First-principles data

crystal; space group; system; experimental value; functional; result
GaBPSb; R3m; -; -; HSE06@PBE; theoretical VBM–CBM gap 1.27 eV
Mo6SbS8; R-3; +3% biaxial strain in the (0001) plane; -; CHGNet 0.3.0 (machine-learned potential); "strain energy per atom 3.677 meV atom⁻¹; average in-plane normal stress (+ tensile, − compressive) 0.808 GPa"
CaCu5-type Co5Y; -; -; ordered moment = 1.77 μB (CaCu5 type, for Co, 2c site, neutron diffraction); PBE; "DOS within ~0.2 eV of E_F 1.593 states/eV per atom; spin polarisation of the electronic states near the Fermi level -79.23 %; largest on-site spin moment 1.523 Bohr magnetons"
In4AsSb3; P-43m; -; -; r2SCAN; E_f -0.27 eV/atom
ZnSn2O3; C2/m; -; -; r2SCAN; hole effective mass (harmonic mean over directions) 0.822 mₑ
GaB4N3P2; R3m; -; -; PBEsol; E_f -0.41 eV/atom
Nb4AsP3; Pmm2; +0.75% axial strain in the [010] direction; -; SevenNet-l3i5 (machine-learned potential); atomic volume 16.7 Å^3/atom
beta-Y2Si2O7; -; +0.5% axial strain in the [010] direction; -; AM05; theoretical VBM–CBM gap 4.88 eV